Relaxed structures from a DFT study of the reaction NH3* → NH2* + H* on Rh(211) precovered with 1.7 (Cp) per nm²

They can include metastable forms and reference structures, such as a clean host or a free molecule. Learned potentials proposed many of the starting structures, and made any amorphous part.

A slab (C15H15Rh120), relaxed in rev-vdW-DF2 with the first 60 atoms held:
150
Lattice="13.4753 0 0 -2.6951 13.2031 0 0 0 25" pbc="T T F"
Rh 6.738 0 6
Rh -0.27 1.32 6
Rh 6.199 2.641 6
Rh -0.808 3.961 6
Rh 5.66 5.281 6
Rh -1.347 6.601 6
Rh 5.121 7.922 6
Rh -1.887 9.242 6
Rh 4.582 10.562 6
Rh -2.426 11.883 6
Rh 2.156 0.44 6.778
Rh 8.624 1.76 6.778
Rh 1.617 3.081 6.778
Rh 8.085 4.401 6.778
Rh 1.078 5.721 6.778
Rh 7.546 7.042 6.778
Rh 0.539 8.362 6.778
Rh 7.007 9.682 6.778
Rh 0 11.002 6.778
Rh 6.468 12.323 6.778
Rh 11.05 0.88 7.556
Rh 4.043 2.2 7.556
Rh 10.511 3.521 7.556
Rh 3.504 4.841 7.556
Rh 9.972 6.161 7.556
Rh 2.965 7.482 7.556
Rh 9.433 8.802 7.556
Rh 2.426 10.122 7.556
Rh 8.894 11.443 7.556
Rh 1.887 12.763 7.556
Rh 0 0 8.334
Rh 6.468 1.32 8.334
Rh -0.539 2.641 8.334
Rh 5.929 3.961 8.334
Rh -1.078 5.281 8.334
Rh 5.39 6.601 8.334
Rh -1.617 7.922 8.334
Rh 4.851 9.242 8.334
Rh -2.156 10.562 8.334
Rh 4.312 11.883 8.334
Rh 8.894 0.44 9.112
Rh 1.887 1.76 9.112
Rh 8.355 3.081 9.112
Rh 1.347 4.401 9.112
Rh 7.816 5.721 9.112
Rh 0.808 7.042 9.112
Rh 7.277 8.362 9.112
Rh 0.27 9.682 9.112
Rh 6.738 11.002 9.112
Rh -0.269 12.323 9.112
Rh 4.312 0.88 9.89
Rh 10.78 2.2 9.89
Rh 3.773 3.521 9.89
Rh 10.241 4.841 9.89
Rh 3.234 6.161 9.89
Rh 9.702 7.482 9.89
Rh 2.695 8.802 9.89
Rh 9.163 10.122 9.89
Rh 2.156 11.443 9.89
Rh 8.624 12.763 9.89
Rh 13.192 1.315 10.66
Rh 6.184 2.639 10.654
Rh 12.651 3.954 10.655
Rh 5.636 5.277 10.658
Rh 12.109 6.602 10.654
Rh 5.1 7.923 10.664
Rh 11.575 9.243 10.661
Rh 4.569 10.561 10.664
Rh 11.04 11.881 10.669
Rh 4.026 13.195 10.668
Rh 2.141 0.443 11.426
Rh 8.6 1.742 11.396
Rh 1.597 3.05 11.427
Rh 8.059 4.396 11.388
Rh 1.047 5.715 11.398
Rh 7.512 7.047 11.397
Rh 0.512 8.372 11.413
Rh 6.99 9.692 11.414
Rh -0.008 10.999 11.419
Rh 6.456 12.306 11.413
Rh 11.056 0.859 12.197
Rh 4.042 2.197 12.184
Rh 10.506 3.509 12.175
Rh 3.501 4.824 12.191
Rh 9.962 6.17 12.173
Rh 2.964 7.493 12.192
Rh 9.43 8.824 12.198
Rh 2.428 10.126 12.192
Rh 8.898 11.444 12.196
Rh 1.892 12.761 12.22
Rh 13.47 0.001 13.027
Rh 6.465 1.329 13.027
Rh 12.921 2.636 13.024
Rh 5.928 3.954 13.037
Rh 12.373 5.281 13.025
Rh 5.382 6.596 13.034
Rh 11.843 7.927 13.038
Rh 4.856 9.249 13.033
Rh -2.155 10.566 13.033
Rh 4.315 11.884 13.039
Rh 8.867 0.469 13.681
Rh 8.332 3.089 13.692
Rh 1.303 4.423 13.666
Rh 7.796 5.706 13.692
Rh 0.778 7.012 13.67
Rh 7.262 8.325 13.68
Rh -0.293 12.321 13.668
Rh 0.21 9.652 13.819
Rh 6.687 10.993 13.826
Rh 1.824 1.761 13.895
Rh 4.305 0.896 14.444
Rh 10.712 2.222 14.41
Rh 10.182 4.828 14.408
Rh 3.172 6.151 14.394
Rh 9.648 7.434 14.41
Rh 3.713 3.554 14.471
Rh 2.636 8.757 14.464
Rh 9.105 10.084 14.476
Rh 2.084 11.413 14.477
Rh 8.555 12.775 14.477
C 2.009 1.109 16.032
C 1.497 2.445 15.982
C 0.349 9.605 15.98
C 6.814 11.017 15.988
H 0.445 2.711 16.096
H 1.386 0.224 16.178
C 2.604 3.367 16.308
C 1.438 8.644 16.266
H -0.686 9.371 16.254
C 7.885 10.034 16.274
H 5.775 10.802 16.261
C 0.92 10.938 16.26
C 7.409 12.342 16.274
C 3.45 1.162 16.35
C 3.787 2.578 16.514
H 9.502 0.002 16.562
H 1.245 7.609 16.551
H 7.673 9.004 16.563
C 2.636 9.373 16.575
C 9.097 10.74 16.579
C 2.314 10.8 16.574
H 0.291 11.777 16.552
C 8.801 12.173 16.579
H 2.431 4.353 16.742
H 3.929 0.402 16.975
H 4.688 2.92 17.023
H 3.522 8.958 17.056
H 9.972 10.311 17.067
H 2.933 11.551 17.069
H 9.433 12.914 17.071
